DFT results

Crystal	Method	Remark	Dissociation energy at 0 K [eV]
the gas-phase dissociation Ru(C6H6)⁺ → Ru⁺ + C6H6	ωB97M-V//ωB97X-D3(BJ)	not checked against measurements; unsure, as CCSD(T) disagrees; an atom's spin-orbit lowering may be too small	2.64